Within r2SCAN, an O atom (bonded to 1 In, 1 Ga and 2 Zn; 2.80 Å from the defect) at an O vacancy holding one H (charge +1; as H on metal; the missing O was bonded to 1 Ga and 3 Zn; nearest metals Ga at 1.9 Å, Zn at 2.1 Å, Zn at 2.7 Å, Zn at 3.3 Å and Zn at 3.4 Å) in InGaZnO4 in a low-density amorphous state at 5.53 g/cm³ (remark: not checked against measurements; a learned potential made the glass; without the cell's charged background, about 0.2 eV higher per unit of positive charge; with the core hole its sign may differ) is found to have a ΔEB(O 1s, initial state) with respect to the pristine-film O average of 0.78 eV and an initial-state oxygen 1s core-electron binding energy minus that of the same atom without the defect of 0.02 eV.